Task: estimate the DFT-r2SCAN result for the La-Y-In compound La2YIn3 (P4/mmm).
Answer: D(E_F) 0.47 per eV per atom

Task: estimate the DFT-r2SCAN result for the Co-Ru-Ga compound Co3RuGa4 (Pmmm).
Answer: electric field gradient (EFG) V_zz at ruthenium nuclei -1.49 ×10²¹ V/m², Ru-site field-gradient asymmetry parameter 0.46, unsigned quadrupole coupling constant (QCC) of Ru 16.6 MHz and highest zero-field quadrupole resonance frequency of the Ru nuclei 4.78 MHz